Calculated properties

rev-vdW-DF2 predicts that rhombohedral PtGe6Se3Te4 (R3m) has a formation energy of -0.1 eV/atom.